Pb4SnSeTe4 (space group C2/m) / GAM / ΔH_mix relative to Pb5SeTe4 (C2/m) and Sn5SeTe4 (C2/m) -0.838 meV/atom
BiCa2SbO6 (space group C2/m), lattice fixed to that of Ca2InSbO6 / hybrid DFT (HSE06) / theoretical energy gap 3.67 eV
defect chalcopyrite manganese thiogallate, +3% biaxial strain parallel to (001) / MGGAC / max. atomic spin moment ms 4.485 Bohr magnetons
NiHfZrSi3 (space group Amm2) / PET-OMat-S (machine-learned potential) / mean atomic volume 16.2 A^3/atom
ordered Cs0.5Rb0.5In0.5Ga0.5O2 (space group I-4), at p = 9 GPa / DFT (PBEsol) / mean atomic volume 16.0 A^3/atom
ZrAl2O5 (space group Cmcm), -0.5% biaxial strain parallel to (001) / hybrid DFT (HSE06) / theoretical smallest direct gap 6.654 eV
GaCuYMg (space group F-43m) / DFT (LDA) / ΔHf -0.40 eV atom⁻¹
ReTaS3Te (space group P3m1) / SCAN+rVV10 / ΔHf -0.64 eV atom⁻¹